Computed values

TiF3 (titanium fluoride), free-standing 2D crystal | r²SCAN | E_vac − E_CBM 4.74 eV
RuNiCl6 (ruthenium nickel chloride), free-standing 2D crystal, strained +0.5% along both in-plane axes | GGA-PBEsol | E_vac − E_CBM 5.88 eV
MoTe4Br, sheet, +2% uniaxial strain in its plane, at right angles to a shortest lattice vector | GGA-PBE | E_vac − E_CBM 3.94 eV
WSe2 (tungsten selenide), free-standing 2D crystal | GGA-PBE | E_vac − E_CBM 3.55 eV
HfZrN2Cl2, free-standing 2D crystal | HSE06@PBE | E_vac − E_CBM 3.87 eV
PdTe2 (palladium telluride), free-standing 2D crystal, strained +2% along both in-plane axes | optB88-vdW | E_vac − E_CBM 4.14 eV
Sn3Se5S, sheet | GGA-PBEsol (remark: doubtful) | E_vac − E_CBM 5.22 eV
Sn3GeSe4, sheet | HSE06@PBE (remark: doubtful) | E_vac − E_CBM 3.35 eV
Sb4Se3Te3, free-standing 2D crystal | HSE (remark: doubtful) | E_vac − E_CBM 4.28 eV
MoS2 (molybdenum sulfide), free-standing 2D crystal | GGA-PBEsol | E_vac − E_CBM 4.16 eV
PbI2, sheet, +1% biaxial strain in its plane | GGA-PBEsol | E_vac − E_CBM 3.96 eV
HfZrSe4 (hafnium zirconium selenide), free-standing 2D crystal, strained +3% along both in-plane axes | rSCAN | E_vac − E_CBM 5.07 eV
InGaSe2 (indium gallium selenide), free-standing 2D crystal | HSE (remark: doubtful) | E_vac − E_CBM 4.23 eV
BiSbSe2Te, free-standing 2D crystal | GGA-PBE | E_vac − E_CBM 4.84 eV
WMo3SSe7, free-standing 2D crystal | LAK (remark: doubtful) | E_vac − E_CBM 4.13 eV
BiSbSe3, sheet, +2% biaxial strain in its plane | GGA-PBEsol | E_vac − E_CBM 5.30 eV
Mo3S4Se2, sheet | HSE (remark: doubtful) | E_vac − E_CBM 3.76 eV
Sb2Se3, free-standing 2D crystal | LDA | E_vac − E_CBM 4.55 eV
Ti2W2MoS10 (titanium tungsten molybdenum sulfide), free-standing 2D crystal | HSE | E_vac − E_CBM 6.04 eV
WCrO6, sheet, on the lattice of WMoO6 | GGA-PBE (remark: doubtful) | E_vac − E_CBM 7.00 eV
TiSn2S6 (titanium tin sulfide), free-standing 2D crystal | r²SCAN+rVV10 | E_vac − E_CBM 5.79 eV
BiSbSTe2, free-standing 2D crystal | HSEsol | E_vac − E_CBM 4.36 eV
SnSSe, sheet, +2.4% biaxial strain in its plane | SCAN (remark: doubtful) | E_vac − E_CBM 5.21 eV
SnGeSb4Te8, free-standing 2D crystal | rSCAN (remark: doubtful) | E_vac − E_CBM 4.92 eV
CdCoBr4 (cadmium cobalt bromide), free-standing 2D crystal, strained +2% along both in-plane axes | GGA-PBEsol | E_vac − E_CBM 5.86 eV
BiSbS3, sheet | GGA-PBE (remark: doubtful) | E_vac − E_CBM 5.28 eV
PbCl2 (lead chloride), free-standing 2D crystal | GGA-PBEsol | E_vac − E_CBM 4.29 eV
CrCl3 (chromium chloride), free-standing 2D crystal | MS2 | E_vac − E_CBM 4.25 eV
WMoTe4 (tungsten molybdenum telluride), free-standing 2D crystal, uniaxial Δa/a_0 = +6% at fixed transverse dimensions, with a the shortest lattice vector | GGA-PBE | E_vac − E_CBM 4.11 eV
SnSe2, sheet, +0.5% biaxial strain in its plane | HSE06@PBE | E_vac − E_CBM 5.13 eV
TlGaTe2, sheet, +1.5% uniaxial strain in its plane, at right angles to a shortest lattice vector | GGA-PBEsol (remark: doubtful) | E_vac − E_CBM 4.16 eV
GaS (gallium sulfide), free-standing 2D crystal | LDA | E_vac − E_CBM 3.82 eV